DFT results

Task: estimate the DFT-LDA result for alpha-zirconium monosilicide (Pnma).
Answer: calculated E_gap 0.0 eV
In experiments on it, the band gap is 0 eV (B27, metallic, no gap).

Task: estimate the SevenNet-l3i5 (machine-learned potential) result for Co4Ni3Cu (Pmmm) (at 4 GPa).
Answer: atomic volume 11 Å3/atom